With DFT (r2SCAN), we obtain for tetragonal Ba2Mg4In3Ga intermetallic [P-4m2] a lattice constant a of 4.881 Å and a lattice constant c of 12.23 Å. Calculations on the (110) surface of RhNbO4 [I41md] (11.9 Å film) with WC yield an electron affinity of 6.04 eV. With GW (G0W0@PBE), we obtain for the rhombohedral Ca2AuO2Br (11-20) surface [R-3m] (film thickness 5.7 Å) a computed band gap of 4.25 eV. With SG4, we obtain for a (001) slab of orthorhombic Ti3TaMo8 intermetallic [Immm] (film thickness 9.5 Å) a surface energy of 3.98 J/m2.